DFT results

| formula | system | functional | remark | upper-bound log10 k(p→∞) at 200 °C, with k in s⁻¹ | upper-bound log10 k(p→∞) at 300 °C, with k in s⁻¹ | upper-bound log10 k(p→∞) at 400 °C, with k in s⁻¹ |
|---|---|---|---|---|---|---|
| gas-phase reaction BiCl2(NHtBu) → BiCl2 + NHtBu | - | a collision-limit estimate on PBE0-D3(BJ) | not checked against measurements | -3.6 | 0.5 | 3.4 |
| the gas-phase reaction [YI3]2 → 2 YI3 | - | a collision-limit estimate on PBE0-D3(BJ) | not checked against measurements | -3.3 | 0.6 | 3.4 |
| gas-phase reaction Cu(dmamp) → Cu + dmamp | dmamp: 1-dimethylamino-2-methyl-2-propoxo | a collision-limit estimate on ωB97M-V//PBE0-D3(BJ) | not checked against measurements | -16.1 | -10.3 | -6.2 |
| gas-phase reaction ZrH3 → ZrH2 + H | - | a collision-limit estimate on ωB97M(2)//PBE0-D3(BJ) | not checked against measurements; a ground state's spin is unsure | -17.4 | -11.6 | -7.5 |
| the gas-phase reaction Mn(dmamp)2 → Mn(dmamp) + dmamp | dmamp: 1-dimethylamino-2-methyl-2-propoxo | a collision-limit estimate on r2SCAN-D4//PBE0-D3(BJ) | not checked against measurements; the functionals disagree widely | -21.1 | -13.6 | -8.3 |
| gas-phase reaction Cr(C2H4)(CO)5 → Cr(CO)5 + C2H4 | - | a collision-limit estimate on PBE0-D3(BJ) | not checked against measurements | 5.7 | 7.9 | 9.4 |
| gas-phase reaction PbF4 → PbF3 + F | - | a collision-limit estimate on PBE0-D3(BJ) | not checked against measurements | -13.7 | -8.2 | -4.4 |
| gas-phase reaction PH2(SiH3) → PH2 + SiH3 | - | a collision-limit estimate on CCSD(T)//PBE0-D3(BJ) | not checked against measurements | -14.5 | -8.9 | -5.0 |